Simulation summary

* amorphous SiO₂ surface with OH at an areal density of 4.1 nm⁻², surface O atom (bonded to Si, and to C of the adsorbate; 2.3 Å below the adsorbate-free surface's top heavy atom) beside reacted CO2 (inserted into a surface Si-O bond), coverage 0.69 per nm²: r2SCAN on r2SCAN+rVV10 geometries (remark: one small patch, and a learned potential made the glass; the surface is metastable, as it has a lower form; other products may be lower) Bader effective charge of oxygen in the ground state -1.38 e, Bader charge of O with the core hole (hole charge included) -0.78 e